Computed values

We ran MACE-MPA-0 (machine-learned potential) on tetragonal HfTiMnPd (space group P4mm) and found that its average volume per atom is 15.7 Å³/atom.